compound, symmetry, system, functional, remark, result
W2IrCo, P4/mmm, "neutral antisite Ir on the Co sublattice, 32-site supercell", r²SCAN+rVV10, -, density of electronic states g(E) within roughly 0.4 eV on either side of the Fermi level 0.503 states/eV per atom
Hf2NiCu3Al2, P3m1, -, HSE06 hybrid DFT, -, density of electronic states g(E) within roughly 0.2 eV on either side of the Fermi level 0.274 states/eV per atom
Cu2ZnGeTe4, I-42m, "Zr at the Zn position, site fraction 1/4", DFT-LDA, doubtful, cell spin magnetic moment 0.348 μ_B; largest single-site spin moment (m_max) 0.097 μ_B
TeSe5(100), C2, 10.5 Å thick layer, r2SCAN meta-GGA, -, EA 4.96 eV